DFT results

With r²SCAN, we obtain for an extra Rh atom in amorphous Ga2O3 (mean over cells' lowest sites) (remark: not checked against measurements; a learned potential made the glass; charge or spin leaves the guest in some cells; inside a band) a transition level above valence band (0/-1) of 2.76 eV. With r²SCAN, we obtain for a pair made of interstitial O and Se on a lattice site in silicon (global-minimum configuration found for each charge state) a transition level above valence band (+1/0) of 0.62 eV, a pressure coefficient of the transition level's height above the valence band (+1/0) of -11 meV/GPa and a pressure coefficient of the transition level's depth below the conduction band (+1/0) of -7 meV/GPa. Calculations on interstitial Au in 3R-molybdenum disulphide (space group No. 160) with r2SCAN+rVV10 with HSE06 band edges (remark: a lower state may be missing; spin-orbit coupling matters here, and is left out; less sure for a partly filled d or f shell; may be too deep; only probably shallow) yield a transition level above valence band (+1/0) of 1.30 eV and a transition level below conduction band (+1/0) of 0.13 eV. With DD-r2SCAN, we obtain for a pair made of an O-site vacancy and Zr-site Y in ordered Hf0.5Zr0.5O2 (space group No. 7) (O site, 1 Hf + 2 Zr neighbours at a mean 2.11 Å, net moment 1 μB at charge +2 and 0 μB at charge +1) (remark: the host itself traps this carrier about as well) a transition level above valence band (+2/+1) of 0.79 eV and a transition level below conduction band (+2/+1) of 5.54 eV. Calculations on Si-site B in sinoite (disilicon dinitride oxide) (total magnetic moment 1 μB for q = 0 and 0 μB for q = -1) with DD-r2SCAN yield a transition level above valence band (0/-1) of 1.99 eV and a transition level below conduction band (0/-1) of 6.06 eV. With r2SCAN+rVV10 + spin-orbit coupling, we obtain for interstitial tellurium within the layer of free-standing single-layer 2H-WTe2 (remark: the same atoms are lower as another defect; such values missed their lab check) a transition level above valence band (+1/0) of 0.08 eV and a transition level below conduction band (0/-1) of -0.02 eV. With PBEsol on r2SCAN geometries, we obtain for amorphous La2O3 with one added Au atom (ensemble mean over amorphous models, lowest-energy site in each) (remark: not checked against measurements; a learned potential made the glass) a transition level above valence band (+1/-1) of 1.77 eV. With HSE06, we obtain for a pair made of Al-site Si and Al-site Si in theta-aluminum oxide (global-minimum configuration found for each charge state) (remark: its two charges lie on unlike sites or axes; not checked against measurements) a transition level above valence band (0/-2) of 6.28 eV, a pressure coefficient of the transition level's height above the valence band (0/-2) of 54 meV/GPa and a pressure coefficient of the transition level's depth below the conduction band (0/-2) of -9 meV/GPa.